DFT results

At the PBEsol level, CsAuTe in Cmcm shows a ΔEf of -0.63 eV/atom.
At the r2SCAN level, Am₂O₂BrCl in No. 99 (1/1 SL) shows a V/N of 19.5 Å³/atom.
At the HSE06 level, Hf2CuPd in P21/m (2 + 2 superlattice) shows a V/N of 17.7 Å³/atom.
At the r2SCAN+rVV10 level, HfTiSeTe₃ in No. 6 (remark: doubtful: it includes the strain energy of another functional's geometry) shows a ΔEf of -1.01 eV/atom.
At the r2SCAN level, ScTi₂Co in No. 11 shows a unit cell dimension a of 5.867 Å, a b of 3.071 Å, a c-axis lattice parameter of 7.684 Å, a ρ of 4.859 g/cm^3, an average nearest-neighbour interatomic distance of 2.447 Å and an interaxial angle β in the conventional cell of 99.74 degrees.
According to HSE06+D3(BJ), HfVSe₄ in No. 164 (2/2 SL) has a magnetization M of 0.17 μ_B/atom.
At the r2SCAN level, chalcopyrite MgSiP₂ in No. 122 shows an effective mass of electrons of 0.35 mₑ.
According to HSE06, LiMgYAg in No. 119 (3/3 SL) has a V/N of 22.2 Å³/atom.
According to HSE06, BaSrCd₂Bi₂H₂ in No. 11 (2/2 SL) has a calculated energy band gap of 0.71 eV.
According to vdW-DF, ScRh2NiB in P4/mmm (remark: doubtful: the average over energy may be far from the value at the Fermi level itself, and can even change the other way) has a DOS within ~0.4 eV of EF of 0.162 states/eV per atom.
At the LDA level, 3R-NbSe2 in R3m shows a DOS within ~0.4 eV of EF of 0.718 states/eV per atom.
According to PET-OMat-S (machine-learned potential), WB4 in Immm has a Debye temperature derived from elastic moduli of 761.2 K.